Calculated properties

At the r2SCAN on r2SCAN+rVV10 geometries level, a surface Ti atom (bonded to 2 H and 8 Si; level with the adsorbate-free surface's top heavy atom) beside intact adsorbed H2 on clean C54 TiSi2(001) surface (coverage = 0.64/nm2) (remark: the thin slab distorts; the surface is metastable, as it has a lower form) shows a Ti Bader charge (ground state) of 1.23 e and a QTAIM charge of Ti in the presence of the core hole, including the hole's charge of 0.83 e.